DFT results

a-InGaZnO4, O atom (bonded to 2 Ga and 1 Zn; 3.57 Å from the defect) at interstitial H (charge -1; as a hydroxyl; nearest metals Zn at 2.5 Å, Ga at 2.7 Å, Zn at 2.7 Å, In at 2.8 Å and Zn at 2.8 Å) | LAK on r2SCAN geometries (remark: such values missed their lab check; a learned potential made the glass; metals trap two of the electrons, and in HSE06 such forms are almost never as stable as charge +1; includes a lasting rearrangement of the glass) | quadrupole coupling C_Q of ¹⁷O: 4.40 MHz